DFT results

We ran r²SCAN on Co migration by the interstitial mechanism in rhombohedral LaAlO3 (R-3c) (path: the lowest for long-range travel, charge 0) (remark: rough, as the host's stress is far from linear; a rival form or path lies close; depends on the cell's size; not checked against measurements) and found that its ΔV$_m$ (> 0 if the migration barrier rises under compression) is 5.4 Å^3.
We ran HSE on S$_{i}$ diffusion in GaAs (path: the lowest for long-range travel, charge 0) (remark: the same calculation in r2SCAN missed its lab check) and found that its ΔV$_m$ (> 0 if the migration barrier rises under compression) is 3.3 Å^3, its lowest slope of migration energy vs. tensile biaxial strain in the (001) plane among hop orientations is -40 meV/%, its maximum ∂E$_m$/∂ε$_{biax}$ over orientations, (001) plane, tensile strain positive is 29 meV/%, its lower limit over orientations of the slope of hopping barrier versus tensile strain, uniaxial loading along [110] is -42 meV/% and its max. dE_m/dε over orientations (uniaxial stress ∥ [110], tensile ε > 0) is 70 meV/%.